GaN(0001) with 75% of the surface Ga atoms terminated by NH<sub>2</sub> and 25% by NH<sub>3</sub>, after adsorption of 7.6 HF/nm², simulation cell with a 1.05 nm² cross-section parallel to the surface by r2SCAN+rVV10 (remark: from a provisional projection; the polar slab has an unscreened field) → ⟨ICOHP⟩ of F–Ga bonds, added F bound to 1 Ga -6.42 eV, avg. F-Ga bond order from ICOBI, added F on 1 Ga 0.57